Calculated properties

Sc₂Ga₂AlN₅ [R3m], lattice fixed to that of Sc₂In₂AlN₅ by r²SCAN+rVV10 -> hole mass (harmonic mean over directions) 0.677 m_e
RuCo [R3̄m] by PBEsol (remark: not the ground state) -> volume 11.9 Å³/atom
CrFeZnTl [P4mm] by SevenNet-0 (machine-learned potential) (remark: not the ground state) -> energy of formation 0.40 eV/atom
GaAlAs₂ [P3m1] by PBEsol (remark: without LO-TO splitting) -> top optical phonon 354 cm-1